| Compound | Symmetry | Method | Result |
|---|---|---|---|
| rhombohedral ZnIn₂SiO₆ | R3̄ | LAK | computed VBM–CBM gap 2.67 eV |
| tetragonal BaMgO₂ | P4/nmm | hybrid DFT (HSE06) | mean atomic volume 15.0 A^3/atom |